First-principles data

Aluminum-site tin in MoPd6Al [P4/mmm] (1 out of 4) was studied in HSE06, where its density of electronic states g(E) within roughly 0.4 eV on either side of the Fermi level equals 0.320 states/eV per atom, its near-E_F spin polarization equals 48.22 % and its largest on-site spin moment equals 1.527 Bohr magnetons. Within MACE-MPA-0 (machine-learned potential), Li2TlI2Cl [I-42m] is found to have a frequency of the highest optical mode at Γ in the computed cell of 362.3 cm-1. Ti4Rh8NiPd3 [I4/mmm] was studied in PET-OMat-S (machine-learned potential), where its Voigt–Reuss–Hill shear modulus equals 108.2 GPa, its Hill Young's modulus E_H equals 276.9 GPa, its frequency of the highest optical mode at Γ in the computed cell equals 243.8 cm-1, its formation energy referenced to the P4/mmm phases of TiRh2Ni and TiRh2Pd equals 3.305 meV per atom, its Poisson's ratio from the Hill-averaged bulk and shear moduli equals 0.280 and its polycrystalline P-wave velocity equals 5.904 km/s. HfV3In2C2 [P3m1] was studied in r2SCAN, where its a equals 3.089 Å and its c lattice constant equals 13.86 Å.